First-principles data

RhSb3 (Im-3) by PET-OMAD, Reuss's bound at 300 K, on a structure that the potential relaxed and DFT didn't → incompressibility 86 GPa; vs measured: bulk modulus = 95 GPa (skutterudite)